Calculated properties

1. cubic GdPdBi (F-43m): DFT (r2SCAN) E$_f$ -1.02 eV per atom
2. cubic Ca$_6$GeO$_8$ (Fm-3m): hybrid DFT (HSE06) calculated E$_g$ (direct) 4.38 eV